Computed values

Q: What does DFT-r2SCAN give for neutral H at an interstitial site (H_i) in MnB2TiO6 [R-3] (40 atoms per supercell)?
A: The calculated widest gap near the Fermi level is 1.179 eV and the calculated gap between filled and empty levels is 0.000 eV.

Task: estimate the DFT-r2SCAN result for the (110) face of MgMnBi2S4Br2 [C2/m] (11.1 Å thick layer) (remark: not the ground state).
Answer: calculated band gap 1.46 eV

Task: estimate the r²SCAN+rVV10 result for the (101) face of La2Hf2O5Se2 [I4/mmm] (12.0 Å thick layer).
Answer: calculated band gap 2.00 eV

Task: estimate the r²SCAN+SOC result for Te substituting for Se (TeSe) (2-fold site) in a sheet of WSnS2Se2 (25% Te doping) (remark: doubtful).
Answer: work function 5.81 eV

Q: What does DFT-HSE06 give for the (001) face of Mg2Pd2Ga3 [C2/m] (12.4 Å thick layer)?
A: The calculated band gap is 0.00 eV.

Task: estimate the HSE06+D3(BJ) result for a nanosheet of NbNi2Te2Se [P21/m] (1-layer slab).
Answer: calculated band gap 0.00 eV

Task: estimate the DFT-HSE06 result for tetragonal WO3 [P4/ncc].
Answer: calculated widest gap near the Fermi level 2.353 eV and calculated gap between filled and empty levels 2.353 eV
As measured, WO3 (phase not stated) has a band gap of 2.6 eV (direct).

Q: What does DFT-r2SCAN give for Rb2ZrBr3Cl3 [Fmm2] (remark: doubtful)?
A: The hole mass (harmonic mean over directions) is 1.109 m_e.